Calculated properties

Crystal  Symmetry  Functional  Result
Lu3AlO6  R-3  DD-r2SCANH with spin-orbit coupling  energy by which the lowest direct gap exceeds the band gap with the DD-r2SCANH functional 0.17 eV
Mn3FeCo4(110) surface  P4/mmm  DFT-r2SCAN  surface energy per unit area 2.50 J/m²
La7CeAg8O16  R-3m  B3LYP  crystal density 5.79 g/cm³; signed distance to the hull of all other phases (positive above) 26 meV/atom
HoCr4Al8  I4/mmm  DFT-r2SCAN  K_0 98 GPa
Y3RuGe3(001) surface  C2/m  DFT-r2SCAN  surface energy per unit area 1.17 J/m²
antiperovskite Sr3SnO  -  HSEsol  formation energy from the elements -1.64 eV per atom
Hf4Sn2CN  P-3m1  DFT-PBEsol  K_0 156 GPa
ordered MgTe0.75S0.25(100) surface  Pmm2  r2SCAN+rVV10  surface energy per unit area 0.49 J/m²